| crystal | space group | theory | remark | result |
|---|---|---|---|---|
| ZnCuP2O7 | P1 | PBEsol | - | mass density 4.133 g/cm³; average nearest-neighbour interatomic distance 1.604 Å; a-axis length 4.599 Å; b lattice parameter 5.158 Å; unit cell dimension c 5.514 Å; average of the 5 shortest interatomic distances from the Cu site 2.058 Å |
| LiNa2BiCl6 | R3 | r2SCAN | - | mass density 3.128 g/cm³; average nearest-neighbour interatomic distance 2.646 Å; a-axis length 6.883 Å; unit cell dimension c 18.42 Å; average of the 6 shortest interatomic distances from the Na site 2.811 Å |
| Ta2VSi2Ge | Cmmm | r2SCAN | - | mass density 9.944 g/cm³; average nearest-neighbour interatomic distance 2.524 Å; a-axis length 3.503 Å; b lattice parameter 4.606 Å; unit cell dimension c 11.21 Å; average of the 12 shortest interatomic distances from the Ta site 2.847 Å |
| L12 NiPt3 | Pm-3m | r2SCAN | - | mass density 18.70 g/cm³; average nearest-neighbour interatomic distance 2.724 Å; a-axis length 3.852 Å; average of the 12 shortest interatomic distances from the Ni site 2.724 Å |
| CaGeP2O8 | C2/m | HSE06 | - | mass density 3.587 g/cm³; average nearest-neighbour interatomic distance 1.622 Å; a-axis length 7.801 Å; b lattice parameter 5.106 Å; unit cell dimension c 7.038 Å; conventional-cell β 92.04 deg |
| HgCd3S2Te2 | P3m1 | r2SCAN | - | mass density 5.892 g/cm³; average nearest-neighbour interatomic distance 2.629 Å; a-axis length 4.397 Å; unit cell dimension c 14.43 Å; average of the 4 shortest interatomic distances from the Cd site 2.695 Å |
| ScTiFe3Re | R3m | r2SCAN | not the ground state; doubtful | mass density 8.500 g/cm³; average nearest-neighbour interatomic distance 2.614 Å; a-axis length 4.928 Å; unit cell dimension c 12.45 Å; mean Fe–neighbor distance (6 nearest neighbors) 2.481 Å; mean Re–neighbor distance (6 nearest neighbors) 2.515 Å |
| Cd4SSeTe2 | P3m1 | r2SCAN | - | mass density 5.459 g/cm³; average nearest-neighbour interatomic distance 2.677 Å; a-axis length 4.446 Å; unit cell dimension c 14.49 Å; average of the 4 shortest interatomic distances from the Cd site 2.726 Å |